Computed values

Compound	Space group	System	Functional	Remark	Result
Ru2CuAl3	P4/mmm	-	DFT (r2SCAN)	-	theoretical E_g 0.0 eV
YbPdZn	Pnma	(001) surface, 3.9 Å film	N12	doubtful: it includes the strain energy of another functional's geometry	E_surf 1.1 J m-2
ScZrRh2	P4/mmm	Nb substituting for Sc, 1 in 8	DFT (r2SCAN)	-	energy of substitution 1.8 eV
TaV4Mo5	P4/mmm	(110) surface, 8.7 Å film	DFT (r2SCAN)	doubtful	DOS near E_F (about ±0.2 eV) 0.819 states/eV per atom
RuPt	R-3m	(10-11) surface, 7.0 Å film	DFT (r2SCAN)	-	theoretical E_g 0.0 eV
ordered Mg0.5Zn0.5Sc2O4	R3m	substitutional In impurity at the Zn site, 1 in every 4 substituted	GAM	doubtful: it includes the strain energy of another functional's geometry	energy of substitution 1.5 eV
La2Au4Ga3Si	C222	substitutional Cu impurity at the Au site (site 1 of 3), 1 in every 12 substituted	DFT (PBEsol)	doubtful: it relaxed to a cell whose proportions differ from the given one's by over 8%	DOS near E_F (about ±0.4 eV) 0.503 states/eV per atom
Cu3SbSe4	Pmn21	Bi substituting for Se (site 1 of 3), 1 in 16	MS-B86bl	-	DOS near E_F (about ±0.4 eV) 0.420 states/eV per atom
CsAuSe2S	C2/c	(001) face, 14.1 Å thick	MS0	doubtful: it includes the strain energy of another functional's geometry	E_surf 0.1 J m-2
Ti5Ru4Cu	P4/m	(110) face, 14.4 Å thick	hybrid DFT (HSE06)	-	theoretical E_g 0.0 eV
Y2Zn6Ge3	P-62m	(10-10) face, 12.9 Å thick	r²SCAN+rVV10	-	DOS near E_F (about ±0.2 eV) 0.369 states/eV per atom
Ag2HgGeSe4	I-42m	(100) face, 11.8 Å thick	DFT (r2SCAN)	-	theoretical minimum direct energy gap 1.134 eV
Ti2Ir6B	Fm-3m	neutral Ir monovacancy, 36-atom supercell, elemental reference states	OFR2	doubtful: it includes the strain energy of another functional's geometry	defect formation enthalpy ΔH_f 2.0 eV
beta-Y2Si2O7	C2/m	Cd substituting for Si, 1 in 6	hybrid DFT (HSE06)	-	theoretical maximum bandgap in the neighbourhood of the Fermi energy 3.285 eV; theoretical occupied-unoccupied gap 2.134 eV; net spin magnetic moment per cell 2 μ_B; maximum atom-resolved spin moment 0.839 μ_B
IrAuSn4	P4/mmm	(101) face, 11.3 Å thick	DFT (r2SCAN)	-	E_surf 0.5 J m-2
Ca2N (dicalcium nitride)	R-3m	-	optB86b-vdW	-	DOS near E_F (about ±0.4 eV) 0.307 states/eV per atom
FeCoNi5Pt	Immm	-	rVV10	doubtful: it includes the strain energy of another functional's geometry	formation energy 0.0 eV/atom
LiCa2NTe	P4/mmm	neutral Cu interstitial defect, 30-atom supercell, elemental reference states	DFT (LDA)	doubtful: it includes the strain energy of another functional's geometry	defect formation enthalpy ΔH_f 2.0 eV
CrRu3Al2	Cmmm	-	DFT (PBEsol)	-	cell volume per atom 13 Å³ per atom
Mg6Sn5Bi	Immm	(001) face, 21.7 Å thick	hybrid DFT (HSE06)	-	DOS near E_F (about ±0.2 eV) 0.428 states/eV per atom
Hf2Zr7	P-62m	substitutional Ta impurity at the Zr site (11-fold site), 1 in every 21 substituted	SevenNet-0 (machine-learned potential)	-	energy of substitution 0.3 eV
FeCo3Ga2	P4/mmm	(101) face, 10.8 Å thick	vdW-DF-cx	doubtful: it includes the strain energy of another functional's geometry	E_surf 2.9 J m-2
Zr2Mo2SiGe	P21/m	-	DFT (r2SCAN)	-	cell volume per atom 17 Å³ per atom
CsCl-type RhIn	Pm-3m	Sn substituting for In, 1 in 16	hybrid DFT (HSE06)	doubtful: it includes the strain energy of another functional's geometry	energy of substitution 0.3 eV